Calculated properties

r2SCAN meta-GGA predicts that monoclinic Sc2Ti2C3 (scandium titanium carbide) [C2/m, #12] has an average Bader charge of Sc of 1.56 e, an average Bader charge of Ti of 1.65 e and an average Bader charge of C of -2.02 e.

r2SCAN+rVV10 gives C6H6CuIN2O [P21/c] an average Bader charge of Cu of 0.45 e, an average Bader charge of C of 0.43 e, an average Bader charge of O of -1.24 e, an average Bader charge of N of -1.32 e, an average Bader charge of H of 0.22 e and an average Bader charge of I of -0.45 e.

r2SCAN+rVV10 gives rhombohedral boron sulfide [R-3c, #167] an average Bader charge of B of 1.75 e and an average Bader charge of S of -1.17 e.

r2SCAN meta-GGA predicts that orthorhombic LaMg4Pt intermetallic [Pmma, #51] has an average Bader charge of La of 1.09 e, an average Bader charge of Mg of 0.80 e and an average Bader charge of Pt of -4.31 e.

r2SCAN+rVV10 gives orthorhombic Bi3InSe6 (bismuth indium selenide) [Cmc2_1, #36] an average Bader charge of Bi of 1.20 e, an average Bader charge of In of 1.12 e and an average Bader charge of Se of -0.79 e.

r2SCAN meta-GGA gives hexagonal LaCo3Sn2 intermetallic [P6_3/mmc, #194] an average Bader charge of La of 1.37 e, an average Bader charge of Co of -0.15 e and an average Bader charge of Sn of -0.46 e.

r2SCAN+rVV10 predicts that rhombohedral Rb12KO7 (rubidium potassium oxide) [R-3, #148] has an average Bader charge of Rb of 0.75 e, an average Bader charge of K of 0.81 e and an average Bader charge of O of -1.40 e.

r2SCAN meta-GGA gives Ca2Ag4In3 [P-3m1] an average Bader charge of Ca of 1.36 e, an average Bader charge of Ag of -0.60 e and an average Bader charge of In of -0.11 e.

r2SCAN+rVV10 predicts that Cs5TcO4F2 [Amm2] has an average Bader charge of Cs of 0.86 e, an average Bader charge of Tc of 2.08 e, an average Bader charge of O of -1.15 e and an average Bader charge of F of -0.88 e.

r2SCAN+rVV10 gives monoclinic Rb3K2NaBr6 (rubidium potassium sodium bromide) [C2/m, #12] an average Bader charge of Rb of 0.83 e, an average Bader charge of K of 0.84 e, an average Bader charge of Na of 0.89 e and an average Bader charge of Br of -0.84 e.

r2SCAN meta-GGA predicts that cubic CdCr4Se8 (cadmium chromium selenide) [F-43m, #216] has an average Bader charge of Cd of 0.78 e, an average Bader charge of Cr of 1.24 e and an average Bader charge of Se of -0.72 e.

r2SCAN meta-GGA gives orthorhombic Cu2CoSiS4 [Pmn2_1, #31] an average Bader charge of Cu of 0.55 e, an average Bader charge of Co of 0.92 e, an average Bader charge of Si of 2.61 e and an average Bader charge of S of -1.16 e.